[HSE06 on r2SCAN+rVV10 geometries] the 180° domain wall on (010) in polar orthorhombic (Pca21) HfO2, with the tetragonal pattern reversed and the polar layers in register, which is locally Pbca, strained across the polar axis by 0% along a and +3% along b (remark: not checked against measurements): EDW = 4.5 mJ/m²
[HSE] a Ge vacancy near the interface of pseudomorphic Si on Si0.75Ge0.25(001), 2.1 Å into the Si0.75Ge0.25 from interface 1, at a site bonded to 4 Si (remark: one site in one model): total spin magnetization in charge state 0 = 0.00 Bohr magnetons, R_min(Si-Si) across the vacancy (charge 0) = 2.94 Å
[optB88-vdW//rev-vdW-DF2] the reaction HCHO* → CH2* + O* on Ru(0001) precovered with 5.9 C2H5 per nm², 1.02 nm² cell (remark: the same calculation in rev-vdW-DF2 missed its lab check on clean surfaces' barriers; any barrier to entering the layer is left out): saddle-point energy with respect to the gaseous reactant = 0.04 eV
[DD-PBE0 on HSE06 geometries] zircon-type ZrSiO₄, F(O) defect, charge 0, spin 1/2, about Cs symmetry, nucleus: Zr with 8 O at 2.12 to 2.31 Å, 3.63 Å from the atom with the most spin (remark: hardly checked against measurements for such a metal; this charge is never the stable one; the orbital term is left out, and may be large; the isotropic part lacks core polarization): Zr-91 spin-dipolar hyperfine constant A_dip (A∥ = A_iso + 2A_dip) = -0.72 MHz